Calculated properties

With PBEsol, we obtain for Tl2InWO3F3 in R3 an onset energy of strong light absorption (abs. coeff. 10/μm) of 2.835 eV, a 589 nm reflectivity of 18.65 %, a n(589 nm) of 2.520, an extinction coefficient at 589 nm of 0.000, a n(193 nm) of 1.688 and an extinction coefficient at 193 nm of 1.511.

With PBEsol, we obtain for AlAu4Y5(110) surface in P4/mmm (10.1 Å film) an electron work function of 3.4 eV.

Calculations on a neutral yttrium-site vacancy in AuMg2Y in F-43m (32-atom cell) with r²SCAN yield an average outward breathing displacement of the defect's nearest neighbours of -0.533 angstrom and a greatest distance moved by any host atom of 1.089 angstrom.

With r²SCAN, we obtain for As5Ga4In in I-4m2 a ΔE_f of -0.4 eV atom⁻¹.

Calculations on PtSn2(010) surface in P2_1/c (13.1 Å film) with HISS yield a calculated electronic band gap of 0.0 eV.

With OFR2, we obtain for Br4Cl4Cu2In3Tl in Amm2 (remark: doubtful: it includes the strain energy of another functional's geometry) a ΔE_mix vs. I4/mmm Tl2CuCl2Br2 and I4/mmm In2CuCl2Br2 of -1.624 meV per atom.

With r²SCAN, we obtain for a nickel-on-silicon substitution in β-MoSi2 in P6_222 (1 in 18) a unit-cell parameter a of 4.622 angstrom, a cell parameter along the c axis of 6.475 angstrom, an average distance from the impurity site to the 10 nearest atoms of 2.564 angstrom and a per-atom volume change ΔV/V_0 of 0.008 %.

Calculations on Fe4Pd3Pt2(001) surface in C2/m (15.3 Å film) with HSE06 yield an electron work function of 4.1 eV.